With DFT-HSE06, we obtain for ordered Ge0.3125Si0.6875(001) [Cm, monoclinic] (top layer a half-occupied layer of Ge, then Si, Si, Ge, Si, Si, Si, Si, Si and Si, from the bulk band edges) an ionization potential of 5.01 eV. With DFT-r2SCAN, we obtain for Pt6Ca2B(110) [Fm-3m, cubic] (top layer 2 Pt, then Ca2Pt2B) a tensile surface stress averaged over directions of 1.0 N/m. With DFT-r2SCAN, we obtain for a neutral Ru vacancy defect in RuCa2O4 [Pbca, orthorhombic] (Ru-rich) a formation energy of 2.12 eV. With r2SCAN+rVV10, we obtain for C10H8Br4CdN2(010) [P2_1/c, monoclinic] (top layer H, then Br, C (out of CN), a half-occupied layer of C, H, a half-occupied layer of C, a half-occupied layer of C, H, a half-occupied layer of C, N (out of CN), H and Br, from the bulk band edges) an ionization potential of 5.22 eV. With DFT-r2SCAN, we obtain for a neutral Ho vacancy defect in Ho4DySm3 [Pmn2_1, orthorhombic] (site 4b at 0.25 0.62 0.34, Ho-rich) a unrelaxed formation energy of 2.13 eV and a change of net moment without 4f moments of -2.6 μB. Calculations on a small electron polaron in zinc-blende ZnTe with r2SCAN+rVV10 (remark: no self-trapped carrier was found) yield a trapping energy of 0.00 eV. Calculations on Y vacancy in SrY2O4 [Pnma] (site 4c at 0.08 0.25 0.39) with DFT-HSE06 (remark: further charges may be stable) yield an emission width at 300 K (electron capture at charge -2) of 0.66 eV. With r2SCAN+U, we obtain for double perovskite MnNiBi2O6(10-1) [P2_1/c, monoclinic] (top layer a half-occupied layer of O, then a half-occupied layer of O, O, Bi2NiMn, O, 2 O, 2 O and O) a surface energy of 0.94 J/m2. Calculations on the complex formed by Ti substituting for Al and Ge substituting for Al in alpha-Al2O3 [R-3c, rhombohedral] with DFT-HSE06 yield a binding energy (positive if they attract) (Ge_Al(+1) + Ti_Al(+1) → Ge_Al–Ti_Al(+2)) of -0.37 eV, a binding energy (positive if they attract) (Ge_Al(+1) + Ti_Al(0) → Ge_Al–Ti_Al(+1)) of 0.08 eV, a binding energy (positive if they attract) (Ge_Al(-1) + Ti_Al(0) → Ge_Al–Ti_Al(-1)) of 0.17 eV and a binding energy (positive if they attract) (Ge_Al(-1) + Ti_Al(-1) → Ge_Al–Ti_Al(-2)) of -0.28 eV. Calculations on ordered PbZr0.75Ti0.25O3(010) [Pm, monoclinic] (top layer a half-occupied layer of O, then PbTiO and, on the other side, top layer a half-occupied layer of O, then PbZrO) with DFT-r2SCAN yield a mean surface energy of 1.09 J/m², a filled surface states above valence top of 0.39 eV and a mean tensile surface stress averaged over directions of 0.1 N/m. Calculations on H in an interstitial position in Zn4Cu2Sr9O14 [C2/m, monoclinic] with DFT-HSE06 yield a transition level above valence band (+1/-1) of 2.60 eV and a transition level below conduction band (+1/-1) of 1.03 eV. Calculations on the (130) surface of Hf3SiN [Cmcm] (ending in Si over Hf) with DFT-r2SCAN yield a tensile surface stress averaged over directions of 2.2 N/m. Calculations on the random-alloy phase of AgAlTe0.5S1.5 [I-42d, tetragonal] with r2SCAN+rVV10 yield a formation energy of -0.74 eV/atom. Calculations on the Co–Ta exchange defect in CoTaP [Pnma, orthorhombic] (charge: 0) with DFT-r2SCAN yield an energy to exchange two nearby atoms of 2.76 eV. Calculations on the (211) surface of YFe4P12 [Im-3] (ending in P over YFe2 and, on the other side, ending in P over P and P) with DFT-r2SCAN yield a mean surface energy of 1.78 J/m² and a mean tensile surface stress averaged over directions of 0.2 N/m. Calculations on Sb substituting for Sn in SnCdCu2Te3S [Cm, monoclinic] with r2SCAN+rVV10 with HSE06 band edges yield an emission width at 300 K (hole capture at charge 0) of 0.19 eV. Calculations on Mg substituting for Ga in AlGa2Sb3 [I-4m2, tetragonal] with r2SCAN+rVV10 with HSE06 band edges yield a transition level above valence band (0/-1) of 0.02 eV and a transition level below conduction band (0/-1) of 1.16 eV. Calculations on Cl substituting for S in AuKS5 [Ibam, orthorhombic] (site 8j at 0.07 0.16 0) with r2SCAN with HSE06 band edges yield a unpaired electrons (charge +1) of 0.00, a unpaired electrons (charge 0) of 1 and a unpaired electrons (charge -1) of 2. With r2SCAN with HSE06 band edges, we obtain for Y substituting for Ta in Ta3N5 [Cmcm, orthorhombic] (site 4c at 0 0.2 0.25) (remark: further charges may be stable) a unpaired electrons (charge +4) of 0.00, a unpaired electrons (charge +3) of 1, a unpaired electrons (charge +2) of 0.00 and a unpaired electrons (charge -2) of 0.00. Calculations on the (110) surface of Bi2TiO5 [Cmc21] (ending in Bi over O, from the bulk band edges) with DFT-HSE06 yield an electron affinity of 2.02 eV. Calculations on Al11GaMg17(001) [Cm, monoclinic] (top layer 2 Mg, then 2 Al, Mg, 2 Mg, Mg and GaAl2) with DFT-r2SCAN yield a work function of 3.79 eV. Calculations on the complex formed by an O vacancy defect and Ga substituting for In in bixbyite In2O3 [Ia-3, cubic] with PBE0 yield a binding energy (positive if they attract) (Ga_In(0) + v_O(+2) → Ga_In–v_O(+2)) of 0.50 eV. With r2SCAN with HSE06 band edges, we obtain for Mg substituting for In in orthorhombic InLaO3 [Pnma, orthorhombic] a zero phonon line (electron capture at charge 0) of 3.70 eV, a relaxation energy (electron capture at charge 0) of 0.91 eV, a mean phonon energy (electron capture at charge 0) of 46 meV, a lower bound on the Huang Rhys factor (electron capture at charge 0) of 19.7, a classical barrier to nonradiative capture (electron capture at charge 0) of 2.12 eV and an emission peak if radiative (electron capture at charge 0) of 2.78 eV. Calculations on the (110) surface of YCuHfS4 [Imma] (ending in half a plane of Cu over YHfS4, from the bulk band edges) with DFT-r2SCAN yield an ionization potential of 5.05 eV.